DFT results

ZrTiO4 [Pc], (010) surface, 5.0 Å film / PBEsol / ionisation energy 7.70 eV
trigonal ordered Mg<sub>0.5</sub>Zn<sub>0.5</sub>O [P3m1], (11-20) facet, 9.9 Å thick film / HSE06+D3(BJ) / ionisation energy 6.90 eV
Al2InGaSe4, sheet / AM05 (remark: doubtful) / ionisation energy 5.84 eV
HgZn2Te3 [P3m1], (11-20) surface, 4.4 Å film / PBEsol / ionisation energy 5.27 eV
orthorhombic ordered W<sub>0.5</sub>Mo<sub>0.5</sub>S<sub>2</sub> [Pmmn], freestanding sheet, 1L nanosheet / PBE / ionisation energy 5.72 eV
tetragonal tungsten trisulfide [P4/ncc], freestanding sheet, 1L nanosheet / PBE / ionisation energy 5.82 eV
tetragonal ordered Mg<sub>0.5</sub>Cd<sub>0.5</sub>Se [I-42d], (110) facet, 8.5 Å thick film / PBEsol / ionisation energy 6.06 eV
monoclinic BiSbTe<sub>3</sub> [P2<sub>1</sub>/m], freestanding sheet, 1L nanosheet / PBE+D3(BJ) / ionisation energy 5.11 eV
rhombohedral PbSiCTe [R3m], freestanding sheet, 2L / RPBE (remark: doubtful) / ionisation energy 4.20 eV
monoclinic ordered PbS<sub>0.25</sub>Se<sub>0.25</sub>Te<sub>0.5</sub> [C2/m], (010) facet, 8.8 Å thick film / PBEsol / ionisation energy 4.73 eV
InAlP2, (11-20) film, about 8 Å thick ({110} on the underlying cubic axes), with N for the outermost P / PBE / ionisation energy 5.12 eV
Sn3S5Se [Cm], sheet, 2 layers / PBE+D3(BJ) (remark: doubtful) / ionisation energy 6.18 eV
WMo2S6, sheet / r2SCAN+D3(BJ) / ionisation energy 6.08 eV
SnBiSbS4 [R3m], sheet, 2 layers / rVV10 (remark: doubtful) / ionisation energy 5.93 eV
tetragonal CdSrSbF [P4/nmm], (100) facet, 8.9 Å thick film / PBE+D3(BJ) / ionisation energy 3.02 eV
m-zirconium dioxide, (001) facet, 10.3 Å thick film / HSE06@PBE / ionisation energy 8.24 eV